DFT results

compound, symmetry, case, method, remark, pairwise interaction energy ΔE_int (positive = repulsive) [eV]
CoAl7Pd4, Amm2, mid pair, MACE-MPA-0 (machine-learned potential), -, 0.019
Hg2B23P10As10Sb5, P1, mid pair, CHGNet 0.3.0 (machine-learned potential), "doubtful: the cells may differ in a second way, such as a distortion that only some of them made, so their differences needn't come from the stated change", -0.083
Mg4Pd9AuP4, Cmmm, middle pair, DFT-r2SCAN, doubtful, -0.010
Mg12B23C, C2/m, close pair, DFT-HSE06, doubtful: it includes the strain energy of another functional's geometry, 0.563
W8PbTa7, Amm2, mid pair, DFT-HSE06, doubtful: it includes the strain energy of another functional's geometry, -0.005
PdPt9Al6, Pm, far pair, EAM (force field), -, 0.018
In6Se7S, R-3m, middle pair, DFT (LDA), doubtful: it includes the strain energy of another functional's geometry, -0.029
Bi2Hg13Se9Te6, P1, pair in the far arrangement, DFT-HSE06, doubtful: it includes the strain energy of another functional's geometry, 0.196
Bi3Sb9Se10Cl2Te6, P1, mid pair, r²SCAN+D3(BJ)-ATM, "doubtful: the cells may differ in a second way, such as a distortion that only some of them made, so their differences needn't come from the stated change", -0.062
Cu4Mg2Si2S2SbTe5, P1, mid pair, rev-vdW-DF2, doubtful: it includes the strain energy of another functional's geometry, -0.099
Ca5H5BrCl9, P1, close pair, DFT-r2SCAN, doubtful: it includes the strain energy of another functional's geometry, -0.001
Ga2Al4P5Se, Cm, far pair, DFT-HSE06, doubtful: it includes the strain energy of another functional's geometry, 0.157
Ga8As5SeSb2, C2, pair in the far arrangement, DFT-HSE06, doubtful: it includes the strain energy of another functional's geometry, -0.050
Ti11PbAu4, Cc, middle pair, DFT-HSE06, doubtful: it includes the strain energy of another functional's geometry, -0.024
AuSi7C8, Cm, pair in the far arrangement, PET-OMat-S (machine-learned potential), -, -1.422
Ni7MnMg4, Cmm2, near configuration, DFT (LDA), doubtful: it includes the strain energy of another functional's geometry, 0.227